Formula & Symmetry & Theory & Result & experiment \\
\hline
Li12Zn3Al3Sn2 & R3m & r2SCAN meta-GGA & width of the transparency window above the lowest plasmon 0.00 eV; C* 18; CIE L* 65; a* 11; b* value -15; lowest principal plasma energy 4.57 eV & - \\
delafossite YCuO2 & R-3m, rhombohedral & HSE06 hybrid DFT & calculated minimum direct band gap 4.02 eV & - \\
Na4Pt3 & P4/mmm, tetragonal & r2SCAN meta-GGA & V/N 20 Å³/atom & - \\
lithium carbonate & Cmc2_1, orthorhombic & r2SCAN meta-GGA & enthalpy of formation -2.0 eV atom⁻¹ & Li2CO3 (C2/c): formation enthalpy -1215.9 kJ/mol (298 K) \\